Q: What does DFT-r2SCAN give for K2Cu3ScO6 [R-3m]?
A: The formation energy is -1.6 eV per atom.

Q: What does DFT-r2SCAN give for Ba2CeTiO6 [Fm-3m]?
A: The formation energy is -3.4 eV per atom.

Q: What does r2SCAN+D4 give for NBrCl4 [R3m]?
A: The formation energy is 0.2 eV per atom.

Q: What does DFT-r2SCAN give for Lu2ZrWO8 [I-42m]?
A: The formation energy is -3.3 eV per atom.

Task: estimate the DFT-r2SCAN result for Hf2CuSb3 [P-4m2].
Answer: formation energy -0.4 eV per atom

Task: estimate the DFT-r2SCAN result for ZrCu [P4/nmm].
Answer: formation energy -0.1 eV per atom

In experiments on PbF2 (Pnma), the formation enthalpy is -679 kJ/mol (orthorhombic).
Q: What does DFT-r2SCAN give for alpha-PbF2 [Pnma]?
A: The formation energy is -2.5 eV per atom.

As measured, Sr2SiO4 (phase not stated) has a formation enthalpy of -2304.5 kJ/mol, or -3.4121 eV/atom (298 K).
Task: estimate the DFT-r2SCAN result for Sr2SiO4 [P21/m] (nonmagnetic calculation).
Answer: formation energy -3.2 eV per atom

Q: What does r2SCAN+U give for NiCoF6 [P21/c]?
A: The formation energy is -2.0 eV per atom.

Q: What does DFT-r2SCAN give for CdPd2F6 [I41/amd]?
A: The formation energy is -1.7 eV per atom.

Task: estimate the r2SCAN+rVV10 result for RbMoBr6 [R-3m].
Answer: formation energy -0.9 eV per atom

Task: estimate the DFT-PBE result for perovskite ErScO3.
Answer: formation energy -3.5 eV per atom

Q: What does r2SCAN+U give for MnOF2 [P6/mmm]?
A: The formation energy is -2.0 eV per atom.

Task: estimate the DFT-r2SCAN result for ordered Hf0.375Zr0.625SiO4 [C222].
Answer: formation energy -3.4 eV per atom

Task: estimate the r2SCAN+U+rVV10 result for ordered W0.5Mo0.5Cl3 [R3].
Answer: formation energy -1.2 eV per atom

Q: What does DFT-PBE give for Ir4PbB4 [P42/n]?
A: The formation energy is -0.1 eV per atom.